DFT results

Calculations on GaTiO3I (R-3) with r2SCAN with independent particles and G0W0's gap, at 315 nm yield a birefringence Δn at 315 nm for a photon energy below the direct gap of 0.309 and a real part of the refractive index at 315 nm (provided the direct gap exceeds the photon energy) of 2.09.
Calculations on La2O2S (Amm2) with r2SCAN with independent particles and G0W0's gap, at 315 nm yield a birefringence Δn at 315 nm for a photon energy below the direct gap of 0.114 and a real part of the refractive index at 315 nm (provided the direct gap exceeds the photon energy) of 2.30.
Calculations on SbPO₄ (antimony orthophosphate) (#11) with r2SCAN with independent particles and G0W0's gap, at 315 nm yield a birefringence Δn at 315 nm for a photon energy below the direct gap of 0.121 and a real part of the refractive index at 315 nm (provided the direct gap exceeds the photon energy) of 1.85.